Computed values

| Formula | System | Method | Remark | ¹¹⁵In isotropic hyperfine interaction, mean over 18 In sites [MHz] | Isotropic part of the ¹¹⁵In hyperfine tensor (lowest across 18 sites where the atom concerned is In) [MHz] | Isotropic hyperfine coupling constant (hfcc) of indium-115, maximum for the 18 sites in which that atom is indium [MHz] | 1σ scatter of the ¹¹⁵In Fermi contact term A_iso across 18 sites where that is In [MHz] | Isotropic ¹¹⁵In hyperfine coupling, mean over the 10 sites where it's bonded to 3 O [MHz] | Isotropic ¹¹⁵In hyperfine coupling, mean over the 4 sites where it's bonded to 4 O [MHz] |
|---|---|---|---|---|---|---|---|---|---|
| amorphous InGaZnO4 of low density (4.75 g/cm³) | metal with the most spin at an O vacancy holding one H (charge 0; with one electron trapped on metals) | HSE06 on r2SCAN geometries | not checked against measurements; a learned potential made the glass; this method's Ga and In couplings were 30 to 70% too small in two measured radicals; the isotropic part lacks core polarization; such forms are almost never the stable ones; some sites may ionize in a larger cell; some sites have a separate and much higher structure than the next lower charge's | 6136 | 2758 | 8192 | 1570 | 6958 | 5910 |